Simulation summary

Within r2SCAN+rVV10 with independent particles and HSE06's gap, carbon nitride (C3N4) [#187] is found to have an electronic permittivity by independent particles of 4.49, a Abbe number of 20.2, a limiting solar efficiency of a film 500 nm thick of 3.3 % and an absorption coefficient at 589 nm of 0.00 per μm.